Bi2InO6 in P42/mnm, tetragonal, element: O by DFT (r2SCAN) → mean O 1s core-level shift due to screening 0.02 eV
Ba8Fe7GaSi4O28 in P1, triclinic by DFT (r2SCAN) → mean O 1s core-level shift due to screening 1.71 eV